Crystal & Theory & Remark & Result \\
\hline
Ba$_3$Lu deposited on amorphous Al$_2$O$_3$ & r2SCAN with HSE06 band edges & a learned potential made the glass; doubtful & p-type barrier height 5.097 eV \\
monoclinic MoO$_2$(010)/orthorhombic CaAg(010) & r2SCAN+rVV10 & - & work per unit area to separate the interface into two free surfaces 1.96 J/m²; shortest film–substrate distance 2.15 Å; contact potential difference Φ(film) − Φ(substrate) 3.42 eV \\